At the LAK on r2SCAN geometries level, an O atom (bonded to 1 In and 2 Ga; to 1 In, 2 Ga and 1 Zn without the defect; 3.80 Å from the defect) at an O vacancy (charge +2; the missing O was bonded to 2 In and 2 Zn; nearest metals Zn at 1.6 Å, Zn at 1.9 Å, In at 2.5 Å, In at 2.6 Å and Ga at 3.0 Å) in InGaZnO4 (amorphous, quench rate = 270 K/ps) (remark: such values missed their lab check; a learned potential made the glass; includes a lasting rearrangement of the glass) shows an oxygen-17 quadrupolar coupling C_Q of 3.82 MHz.
At the HSE06 on r2SCAN geometries level, an O atom (bonded to 3 In and 1 Zn; 3.86 Å from the defect) at interstitial H (charge -1; as H on metal; nearest metals In at 1.7 Å, In at 2.1 Å, In at 3.1 Å, Ga at 3.2 Å and Ga at 3.4 Å) in a-In–Ga–Zn–O with cation ratio In:Ga:Zn = 4:1:1 (remark: such values missed their lab check; a learned potential made the glass; usually not the lowest form at this charge) shows an oxygen-17 quadrupolar coupling C_Q of 2.98 MHz.